With PET-OMat-S (machine-learned potential), we obtain for C2 N2 Nb3 Ti1 (P4/mmm, No. 123) a Hill shear modulus of 148.9 GPa, a Young's modulus (Voigt–Reuss–Hill average) of 379.3 GPa, an elastic modulus C11 of 570.0 GPa, an elastic modulus C12 of 138.4 GPa, an elastic modulus C13 of 128.5 GPa and an elastic modulus C33 of 584.0 GPa.
Calculations on TiMnPt2 (I4/mmm) with SevenNet-l3i5 (machine-learned potential) yield a Hill shear modulus of 53.12 GPa, a Young's modulus (Voigt–Reuss–Hill average) of 144.6 GPa, an elastic modulus C11 of 209.5 GPa, an elastic modulus C12 of 123.2 GPa, an elastic modulus C13 of 166.1 GPa and an elastic modulus C33 of 294.2 GPa.
Calculations on K3AgC4N4 (R3c) with PET-OMat-S (machine-learned potential) yield a Hill shear modulus of 5.00 GPa, a Young's modulus (Voigt–Reuss–Hill average) of 13.71 GPa, an elastic modulus C11 of 23.61 GPa, an elastic modulus C12 of 13.13 GPa, an elastic modulus C13 of 14.36 GPa and an elastic modulus C33 of 27.01 GPa.
With PET-MAD-S 1.6 (machine-learned potential), we obtain for Br2 H1 K1 (I4/mcm, No. 140) a Hill shear modulus of 7.99 GPa, a Young's modulus (Voigt–Reuss–Hill average) of 20.06 GPa, an elastic modulus C11 of 28.94 GPa, an elastic modulus C12 of 13.10 GPa, an elastic modulus C13 of 7.17 GPa and an elastic modulus C33 of 16.96 GPa.
With DFT (PBEsol), we obtain for Bi6 Mg4 O13 (Amm2, No. 38) a Hill shear modulus of 29.60 GPa, a Young's modulus (Voigt–Reuss–Hill average) of 77.86 GPa, a Poisson's ratio (Voigt–Reuss–Hill average) of 0.315, a longitudinal sound velocity v_l (polycrystalline) of 3.854 km s⁻¹ and a transverse acoustic velocity v_T in polycrystalline form of 2.003 km s⁻¹.
Calculations on NbCoSi (F-43m) with PET-OMat-S (machine-learned potential) yield a Hill shear modulus of 95.86 GPa, a Young's modulus (Voigt–Reuss–Hill average) of 248.7 GPa, an elastic modulus C11 of 341.8 GPa, an elastic modulus C12 of 135.4 GPa, an elastic modulus C44 of 91.26 GPa and a Poisson's ratio (Voigt–Reuss–Hill average) of 0.297.
Calculations on NaMgLaAg (F-43m) with PET-MAD-S 1.6 (machine-learned potential) yield a Hill shear modulus of 11.42 GPa, a Young's modulus (Voigt–Reuss–Hill average) of 30.78 GPa, an elastic modulus C11 of 41.61 GPa, an elastic modulus C12 of 29.66 GPa, an elastic modulus C44 of 17.59 GPa and a Poisson's ratio (Voigt–Reuss–Hill average) of 0.347.
With DFT (PBEsol), we obtain for Al1 Cu2 In1 O1 Se3 (P1, No. 1) a Hill shear modulus of 23.26 GPa, a Young's modulus (Voigt–Reuss–Hill average) of 62.99 GPa, a Poisson's ratio (Voigt–Reuss–Hill average) of 0.354, a longitudinal sound velocity v_l (polycrystalline) of 4.300 km s⁻¹, a transverse acoustic velocity v_T in polycrystalline form of 2.043 km s⁻¹ and an elastic-constant Debye temperature T_D of 254.5 K.